Computed values

DFT (LDA) predicts that the (100) surface of BaPd2InGe [P4/nmm] (9.0 Å film) has a work function of 3.21 eV.

DFT (LDA) predicts that a full-Heusler MgPd2Sb(110) slab (thickness t = 9.1 Å) (remark: doubtful) has a work function of 4.53 eV.